First-principles data

* gas-phase reaction Cr(CO)5(PEt3) → Cr(CO)5 + PEt3: a collision-limit estimate on r2SCAN-D4//PBE0-D3(BJ) (remark: not checked against measurements) maximum possible log10 k∞ at 200 °C, k∞ in s⁻¹ -3.9, maximum possible log10 k∞ at 300 °C, k∞ in s⁻¹ 0.3, maximum possible log10 k∞ at 400 °C, k∞ in s⁻¹ 3.2
* gas-phase reaction SnCl2(SMe2) → SnCl2 + Me2S: a collision-limit estimate on r2SCAN-D4//PBE0-D3(BJ) (remark: not checked against measurements) maximum possible log10 k∞ at 200 °C, k∞ in s⁻¹ 8.2, maximum possible log10 k∞ at 300 °C, k∞ in s⁻¹ 9.9, maximum possible log10 k∞ at 400 °C, k∞ in s⁻¹ 11.1
* gas-phase reaction GeMe3(OH) → GeMe2(OH) + Me: a collision-limit estimate on r2SCAN-D4//PBE0-D3(BJ) (remark: not checked against measurements) maximum possible log10 k∞ at 200 °C, k∞ in s⁻¹ -15.3, maximum possible log10 k∞ at 300 °C, k∞ in s⁻¹ -9.4, maximum possible log10 k∞ at 400 °C, k∞ in s⁻¹ -5.3
* the gas-phase reaction SnH3(vinyl) → SnH3 + vinyl: a collision-limit estimate on CCSD(T)//PBE0-D3(BJ) (remark: not checked against measurements) maximum possible log10 k∞ at 200 °C, k∞ in s⁻¹ -16.7, maximum possible log10 k∞ at 300 °C, k∞ in s⁻¹ -10.6, maximum possible log10 k∞ at 400 °C, k∞ in s⁻¹ -6.4